crystal; symmetry; case; theory; result
Cd2HgSSe3Zn; No. 25; -1.2% biaxial strain in the (001) plane; SCAN+rVV10; "E(ε) − E(0) 1.498 meV/atom; mean biaxial stress (tension positive) -0.717 GPa"
Ge2STe; No. 8; +1.5% biaxial strain in the (100) plane, other dimensions held; PBEsol; "E(ε) − E(0) 4.054 meV/atom; mean biaxial stress (tension positive) 1.861 GPa"
As2Na2Th; No. 164; +1.2% biaxial strain in the (11-20) plane; r2SCAN+SOC; "E(ε) − E(0) 2.117 meV/atom; mean biaxial stress (tension positive) 1.051 GPa"
Sb2Se2Te; No. 166; -3% uniaxial strain along [0001]; PET-OMat-S+D3(BJ) (machine-learned potential); "E(ε) − E(0) 1.840 meV/atom; longitudinal stress in uniaxial tension (+) or compression (−) -0.725 GPa"
Ge3Si5; No. 115; +1.2% biaxial strain in the (110) plane; Tersoff (force field); "E(ε) − E(0) 2.770 meV/atom; mean biaxial stress (tension positive) 1.744 GPa"
zinc blende MgTe; -; +1.6% biaxial strain in the (001) plane, other dimensions held; optB88-vdW; "E(ε) − E(0) 3.986 meV/atom; mean biaxial stress (tension positive) 1.107 GPa"
Ge2P3SbZn2; No. 5; -1.2% uniaxial strain along [010]; r²SCAN; "E(ε) − E(0) 0.846 meV/atom; longitudinal stress in uniaxial tension (+) or compression (−) -1.027 GPa"
C4HfMoSi2; No. 156; -2% biaxial strain in the (0001) plane; PBEsol; "E(ε) − E(0) 12.26 meV/atom; mean biaxial stress (tension positive) -8.123 GPa"